Calculated properties

NbTiB2 (No. 38); DFT (PBEsol) (remark: doubtful: it relaxed to a cell whose proportions differ from the given one's by over 8%); density of states within about 0.4 eV of the Fermi level 0.417 states/eV per atom
InPt5As (No. 123); DFT (PBE); density of states within about 0.4 eV of the Fermi level 0.255 states/eV per atom
Rh3Ni2Y (No. 65); DFT (PBEsol); density of states within about 0.4 eV of the Fermi level 1.332 states/eV per atom
MoReS3Te (P3m1); PBE+D3(BJ); density of states within about 0.4 eV of the Fermi level 0.318 states/eV per atom
SnSi4C3Ge2 (P3m1), neutral Si vacancy (site 3 of 4), 30-atom cell; optB88-vdW; density of states within about 0.4 eV of the Fermi level 0.244 states/eV per atom
NbO2, sheet, under +1% of biaxial strain in its plane; DFT (PBEsol) (remark: doubtful); density of states within about 0.4 eV of the Fermi level 0.572 states/eV per atom
PdTe2 (P-3m1), under -1% of biaxial strain in the (0001) plane; DFT-LDA; density of states within about 0.4 eV of the Fermi level 0.478 states/eV per atom
TaNbN2 (P-6m2), neutral B interstitial, 36-atom cell; DFT (PBEsol) (remark: doubtful); density of states within about 0.4 eV of the Fermi level 0.198 states/eV per atom
Ti2P (No. 189), neutral vacancy on the titanium sublattice (11-fold site), 27 atoms/cell; DFT-LDA (remark: doubtful); density of states within about 0.4 eV of the Fermi level 0.713 states/eV per atom
C15b Ni5Hf, nickel-site platinum (6-fold site), 1/20 substitution; BLYP (remark: doubtful); density of states within about 0.4 eV of the Fermi level 1.080 states/eV per atom
YRu2Si2 (I4/mmm), Zr substituting for Y, 1 in 5; r2SCAN meta-GGA; density of states within about 0.4 eV of the Fermi level 0.450 states/eV per atom
SnTi2ZrTe8 (No. 10), neutral titanium on the tellurium site (next to 2 Ti and 1 Zr), 24 atoms/cell; DFT-LDA; density of states within about 0.4 eV of the Fermi level 0.626 states/eV per atom
lautite (CuAsS) (No. 62); DFT (PBEsol); density of states within about 0.4 eV of the Fermi level 0.091 states/eV per atom
ordered Sr0.625Ca0.375 (No. 139), calcium-site barium (next to 2 Ca and 10 Sr), 1/12 substitution; DFT (PBE); density of states within about 0.4 eV of the Fermi level 1.292 states/eV per atom
Hf2Al4C5 (No. 166); DFT (PBE); density of states within about 0.4 eV of the Fermi level 0.149 states/eV per atom
VMo3S8 (No. 187), sulfur-site bromine (site 2 of 4), 12.5% Br substitution; LDA (VWN) (remark: doubtful); density of states within about 0.4 eV of the Fermi level 0.101 states/eV per atom
Co4Al3Fe (Im-3m); PW91; density of states within about 0.4 eV of the Fermi level 0.474 states/eV per atom; spin polarisation near the Fermi level 29.25 %; largest spin moment on one atom 2.671 μB
Cu5Lu (No. 119), ε_biaxial = -2%, strain plane (001); BLYP; density of states within about 0.4 eV of the Fermi level 0.449 states/eV per atom
Sn8Ge4PbSi3 (No. 156); r2SCAN meta-GGA; density of states within about 0.4 eV of the Fermi level 0.182 states/eV per atom; energy of mixing from Sn2GeSi and Sn2GePb in the P3m1 structure -3.206 meV/atom
Ge3Si3C (Cm), neutral Si vacancy (site 6 of 6), 28-atom cell; DFT (PBEsol); density of states within about 0.4 eV of the Fermi level 0.201 states/eV per atom
SnTiS2Te2 (No. 156), neutral tellurium on the sulfur site (next to 3 Sn), 24 atoms/cell; DFT (PBEsol) (remark: doubtful); density of states within about 0.4 eV of the Fermi level 0.442 states/eV per atom
ZnNiCaP2 (No. 119), nickel-site iron, 1/5 substitution; DFT (PBE); density of states within about 0.4 eV of the Fermi level 0.424 states/eV per atom; spin polarisation near the Fermi level -1.59 %; net spin moment of the cell 1.571 μB; largest spin moment on one atom 1.537 μB
Fe2P-type Pt2Ge (No. 189); DFT (PBE); density of states within about 0.4 eV of the Fermi level 0.222 states/eV per atom
NiCo5FePt (No. 71); revPBE; density of states within about 0.4 eV of the Fermi level 1.047 states/eV per atom; spin polarisation near the Fermi level -59.43 %; largest spin moment on one atom 2.811 μB
MoWTa (No. 107), neutral molybdenum on the tungsten site, 27 atoms/cell; DFT-LDA; density of states within about 0.4 eV of the Fermi level 0.445 states/eV per atom
InY3P4 (No. 221), neutral yttrium on the indium site, 32 atoms/cell; r2SCAN meta-GGA; density of states within about 0.4 eV of the Fermi level 0.101 states/eV per atom
Al2CuCo (No. 123); DFT-LDA; density of states within about 0.4 eV of the Fermi level 0.468 states/eV per atom; largest spin moment on one atom 0.001 μB
C15 Pd2Sr; DFT (PBEsol); density of states within about 0.4 eV of the Fermi level 0.458 states/eV per atom
B27 titanium monosilicide; DFT (PBEsol); density of states within about 0.4 eV of the Fermi level 0.422 states/eV per atom
Si4GeC3 (No. 215), carbon-site phosphorus, 1/12 substitution; rSCAN; density of states within about 0.4 eV of the Fermi level 0.044 states/eV per atom
TaSi3C4 (No. 156), neutral carbon on the silicon site (site 1 of 3), 32 atoms/cell; GFN1-xTB (tight binding); density of states within about 0.4 eV of the Fermi level 0.326 states/eV per atom
indium monotelluride (No. 225), neutral interstitial indium, 32 atoms/cell; AM05; density of states within about 0.4 eV of the Fermi level 0.433 states/eV per atom